Computed values

## β-Ga2O3 [C2/m], Cd on Ga's site, octahedral Ga site, charge -1, no free-carrier scattering, 1e20 defects/cm³
r2SCAN + T-matrix and Boltzmann transport results
remark: this method missed its lab check on dopants that give free carriers; the defect's scattering is probably a little low; the longest shear waves are probably too slow
mean phonon-defect scattering rate from the force-constant change alone (1 THz): 0.19 ns⁻¹